Task: estimate the PBE0-D3(BJ)//ωB97X-D3(BJ) result for the gas-phase silylation NbF5 + Si2H6 → Nb(SiH3)F4 + SiH3F (remark: not checked against measurements).
Answer: reaction enthalpy at 298 K 38.3 kJ/mol

Task: estimate the RPBE//PBE0-D3(BJ) result for the gas-phase reaction HiPr-amd → CH3CH(CH3)NHC(CH3)N + CH3CHCH3 (HiPr-amd: N,N'-diisopropylacetamidine) (remark: not checked against measurements).
Answer: reaction enthalpy at 298 K 260.0 kJ/mol

Q: What does RPBE//PBE0-D3(BJ) give for the gas-phase reaction BH2N(CH3)2 → BH2N(CH2)(CH3) + H (remark: not checked against measurements)?
A: The reaction enthalpy at 298 K is 361.0 kJ/mol.

Q: What does CCSD(T)//PBE0-D3(BJ) give for the gas-phase reaction BiPh3 + HF → BiPh2F + C6H6 (remark: not checked against measurements)?
A: The reaction enthalpy at 298 K is -48.4 kJ/mol.

Task: estimate the ωB97M-V//ωB97X-D3(BJ) result for the reaction of MoO2Br2 with CH3OH to form MoO2(CH3O)Br and HBr in the gas phase (remark: this method missed its lab check on transition metals' reaction enthalpies).
Answer: reaction enthalpy at 298 K 5.7 kJ/mol, Gibbs energy of reaction at 100 °C and 1 bar 7.1 kJ/mol, Gibbs energy of reaction at 200 °C and 1 bar 7.9 kJ/mol, Gibbs energy of reaction at 300 °C and 1 bar 8.6 kJ/mol and Gibbs energy of reaction at 400 °C and 1 bar 9.2 kJ/mol

Q: What does RPBE//PBE0-D3(BJ) give for the gas-phase reaction AlH(CH3)Cl → Al(CH3)Cl + H (remark: not checked against measurements)?
A: The reaction enthalpy at 298 K is 320.1 kJ/mol.

Task: estimate the optB88-vdW//PBE0-D3(BJ) result for the gas-phase reaction Ta((CH3)3CN)(N(CH3)2)3 → Ta(N(CH3)2)3 + (CH3)3CN (remark: not checked against measurements; a species has a lower, rearranged form).
Answer: reaction enthalpy at 298 K 586.4 kJ/mol

Q: What does PW6B95-D3(BJ)//ωB97X-D3(BJ) give for the gas-phase oxidative addition of HCl to NiCl2 to form NiHCl3 (remark: the same calculation in ωB97M-V missed its lab check on transition metals' reaction enthalpies; a species has a lower, rearranged form)?
A: The reaction enthalpy at 298 K is 209.3 kJ/mol.